Simulation summary

## oxygen vacancy in amorphous indium–gallium–zinc oxide (In:Ga:Zn atomic ratio 3:1:2)
HSE06 results
remark: a learned potential made the glass; not checked against measurements
standard deviation across samples of the long-range diffusion barrier starting from the lowest-energy site, charge +2: 0.23 eV

## HF-covered InP(110) (4.1 HF/nm², initially bare), surface unit cell of 1.47 nm²
r2SCAN+rVV10 results
remark: a rebuilt layer, which a real surface needn't reach; from a provisional projection
ICOHP(H-P), mean for added H bonded to 1 P: -6.44 eV
mean hydrogen–phosphorus bond order (ICOBI) for added hydrogen bound to 1 P: 0.96

## gas-phase reaction GeMe(NH2)3 → GeMe(NH2)2 + NH2
r2SCAN-D4//PBE0-D3(BJ) results
remark: not checked against measurements
bond dissociation enthalpy at 298 K: 339.6 kJ mol⁻¹

## amorphous Ga-Zn oxide (Ga:Zn = 1:1), O atom (bonded to 1 Ga and 2 Zn at 1.84 to 2.03 Å), defect-free, quenched sample 1
HSE06 on r2SCAN geometries results
remark: such values missed their lab check; a learned potential made the glass
¹⁷O quadrupolar coupling constant C_Q: 3.87 MHz

## isolated system of one neutral helium atom and one neutral rhodium atom, ΔE = E_pair − ΣE_atom, lowest electronic state identified
scalar-relativistic ωB97M-V results
remark: not checked against measurements
interatomic potential at 1.3 Å: 2.694 eV
interatomic potential at 1.4 Å: 1.420 eV
interatomic potential at 1.5 Å: 0.691 eV
interatomic potential at 1.6 Å: 0.288 eV
interatomic potential at 1.8 Å: -0.025 eV
interatomic potential at 2 Å: -0.077 eV

## pristine TiN(100) surface, reaction SiMe3Cl → SiMe3* + Cl* (dissociative adsorption), surface cell area 1.16 nm²
rev-vdW-DF2//r2SCAN+rVV10 results
remark: not checked against measurements
energy of reaction, from isolated reactants to product: -0.65 eV
energy change from the separated reactants to the product, at the best site located: -1.11 eV

## fcc Ir Σ11 (113)[1-10] symmetric tilt GB with Cu at the boundary, on Ir sites, solute coverage 1.17 atoms/nm²
r2SCAN + Landauer transport results
remark: this method missed its lab check on pure metals' clean boundaries; may not be converged
additional specific resistance due to the solute: 0.063 fΩ m²
area-normalized resistance: 0.347 fΩ m²
average probability of electron reflection: 41.4 %
Landauer conductance divided by cross-sectional area: 1.193 ×10¹⁵ S/m²

## niobium and nitrogen co-doped monoclinic HfO2 (P21/c) with cation-site and anion-site dopant fractions of 3.12% and 1.56% respectively, stress-free, Hf31NbO63N SQS supercell, one configuration
PBEsol results
remark: not checked against measurements
ΔE vs. Pca2_1: -64.7 meV per formula unit

## thermal ALD of MoSi2 on Si-terminated tetragonal MoSi2(112) from MoH2Cp2, then SiH4, then H2, doses: 10 Pa for 2 s then 100 Pa for 10 s then 100 Pa for 10 s, with 5 s purges
a mean-field microkinetic model on r2SCAN+rVV10//rev-vdW-DF2 (worse than guessing on published processes) results
remark: this model missed its lab check; growth from the precursor alone may be false; the model has no sink for the precursor's carbon, so any that stays limits growth; saturation is unsure, as dense layers rebuild the surface; no growth of MoSi2, with solid SiC favoured; that may be false, as this functional puts deposition too far uphill
net growth per cycle (GPC) of Mo at 200 °C: 0.00 atoms/nm²
net growth per cycle (GPC) of Si at 200 °C: 0.00 atoms/nm²
net growth per cycle (GPC) of Mo at 300 °C: 0.00 atoms/nm²
net growth per cycle (GPC) of Si at 300 °C: 0.00 atoms/nm²
net growth per cycle (GPC) of Mo at 400 °C: 0.00 atoms/nm²
net growth per cycle (GPC) of Si at 400 °C: 0.00 atoms/nm²

## oxygen vacancy after H addition in the near-interface region of Al2O3 (amorphous) on In2O3(001) (bixbyite), in the bixbyite In2O3 region, d = 4.7 Å from interface 1
TASK results
remark: one site in one model; a metastable level in HSE06; the passivant doesn't stay bonded at the defect; the same calculation in HSE06 missed its lab check
ε(+2/+1) above EV of bixbyite In2O3: 0.27 eV

## α-Al2O3, Sb incorporated on the Al sublattice (Sb(Al)), charge -3, spin 1/2, about C1 symmetry, nucleus: O with 4 Al at 1.82 to 2.00 Å, 3.0 Å from the atom with the most spin
PBEsol on HSE06 geometries results
remark: this charge is never the stable one
a_iso(¹⁷O): -104 MHz
b(¹⁷O) in A∥ = a + 2b: -6.86 MHz
¹⁷O quadrupole coupling constant: 2.09 MHz
net unpaired spin inside the atomic Voronoi polyhedron: 0.081 electrons

## Ru (P63/mmc), solute In on the (0001) surface, substitutional In on a mid-terrace top-layer Ru site, one every 8.1 Å along the step direction, B-type step (close-packed, triangular microfacet), unreconstructed stepped (01-19) surface with alternating A/B steps and terraces averaging 10.5 Å wide
PBEsol results
Δz above the unrelaxed top layer of the terrace: 0.45 angstrom
d_min(In-Ru): 2.81 angstrom

## Al-doped rutile TiO2 with 1 Al replacing Ti and 1 interstitial H per 8 formula units, most stable configuration found, (101)-oriented film coherently strained on IrO2, P1 symmetry, axes of the ideal rutile cell, monodomain, 0 K, fixed strain
r2SCAN+rVV10 with PBEsol's Born charges and ε∞ results
remark: this method missed its lab check; for one orientation of the dopants; the cell is polar, so this may be a frozen ferroelectric's response; undoped rutile TiO2 comes out much too soft
average static permittivity ⟨εs⟩: 111
out-of-plane ε(0): 119
εs along a: 126
b-axis static k value: 86.2
static dielectric constant along c: 122

## 180° (110) domain wall of tetragonal PbTiO3, held at its room-temperature lattice
HSE06 on r2SCAN+rVV10 geometries results
remark: not checked against measurements; may not be converged with the cell's length
domain-wall migration barrier per unit area: 92.0 mJ/m²

## H2O* on Si-terminated CoSi2(111) precovered with 16.1 Si*/nm², 1.12 nm² surface supercell
RPBE//rev-vdW-DF2 results
remark: the same calculation in rev-vdW-DF2 missed its lab check on clean surfaces; it binds differently on the clean surface
change in adsorption energy relative to the clean surface (positive = weaker binding): 0.07 eV

## hydroxylated monoclinic HfO2(-111), with 2.3 terminal OH and 2.3 bridging OH per nm², reaction O-H* + RuCp2 → O-Ru(C5H5)* + CpH (first ligand exchange), 1.31 nm² cell
transition-state theory on HSE06-D3(BJ)//r2SCAN+rVV10 results
remark: r2SCAN+rVV10 missed its lab check on barriers; the products lie above the transition state; the reference surface relaxed to a lower form
log₁₀ of the first-order rate constant for reaction from the adsorbed state, in s⁻¹, at 100 °C: -15.1
log₁₀ of the first-order rate constant for reaction from the adsorbed state, in s⁻¹, at 200 °C: -9.3
log₁₀ of the first-order rate constant for reaction from the adsorbed state, in s⁻¹, at 300 °C: -5.4
log₁₀ of the first-order rate constant for reaction from the adsorbed state, in s⁻¹, at 400 °C: -2.8

## amorphous InGaZnO4, O atom (bonded to 3 In and 1 Zn; 2.37 Å from the defect) at interstitial H (charge -1; as H on metal; nearest metals Zn at 1.8 Å, In at 1.8 Å, In at 2.6 Å, In at 3.2 Å and Ga at 3.3 Å)
r²SCAN results
remark: such values missed their lab check; a learned potential made the glass; usually not the lowest form at this charge; includes a lasting rearrangement of the glass
¹⁷O quadrupolar coupling constant C_Q: -3.28 MHz
electric field gradient asymmetry parameter: 0.61

## IrF4 (Fdd2)
rev-vdW-DF2 results
remark: open d shells are described poorly without a U; on a k-mesh that can miss the band edges
calculated electronic band gap: 0.0 eV

## the gas-phase abstraction TiI4 + H → TiI3 + HI
PBE0-D3(BJ)//ωB97X-D3(BJ) results
remark: the same calculation in ωB97M-V missed its lab check on activation energies
activation enthalpy ΔH‡ at 298 K for the doublet pathway from isolated reactants: -4.3 kJ mol⁻¹

## transition state of the gas-phase reaction Ru(C2H5)Cp(CO) + HOSiH2OSiH2OH → RuH(OSiH2OSiH2OH)(C2H5)Cp(CO), singlet path; second reactant: a molecular model of a pair of neighbouring silanols; surface modeled: silica
ωB97X-D3(BJ) results
breaking H–O bond length: 1.40 angstrom
MBO of the breaking H–O bond: 0.25
incipient Ru–H bond distance: 1.61 angstrom
Ru–H Mayer bond order (forming bond): 0.61
incipient Ru–O bond distance: 2.15 angstrom
Ru–O Mayer bond order (forming bond): 0.36

## one Zn atom filling a single Ni vacancy 0.7 Å beneath the Si-terminated (111) facet of NiSi2, off-site relaxation of Zn
RPBE on rescaled rev-vdW-DF2 geometries results
remark: the same calculation in rev-vdW-DF2 missed its lab check on pure metals
E_sub (Zn from Zn(s), Ni to FM Ni(s)): 1.88 eV
energy of the impurity at this site relative to the same kind of site 3.8 Å deep (negative means more stable here): -1.04 eV

## an isolated pair of neutral Al and K atoms, lowest electronic state found, relative to the separate atoms
scalar-relativistic CCSD(T) results
remark: not checked against measurements
interatomic potential at 0.125 Å: 12270.8 eV
interatomic potential at 0.15 Å: 8950.5 eV
interatomic potential at 0.2 Å: 5163.8 eV
interatomic potential at 0.25 Å: 3244.3 eV
interatomic potential at 0.3 Å: 2198.7 eV
interatomic potential at 0.35 Å: 1589.6 eV

## gas-phase reaction W(iPr)Cl5 → WCl5 + iPr
PBE0-D3(BJ) results
remark: spin-orbit coupling is treated only roughly
bond dissociation enthalpy at 298 K: 72.9 kJ mol⁻¹
reaction entropy at 298 K and 1 bar: 195 J/(mol K)

## the aqueous cleavage of the Si-F bond of SiH3-F by water, 3 further explicit waters, in pure water, associative path
PBE0-D3(BJ)/SMD//B3LYP-D4 results
remark: this method missed its lab check; no saddle was found, so a constrained structure stands in for it; in ωB97M-V/SMD it lies below a neighboring minimum, so is no barrier from that side
G(TS1) − G(separated reactants) for Si–O formation at 25 °C: 19.4 kJ mol⁻¹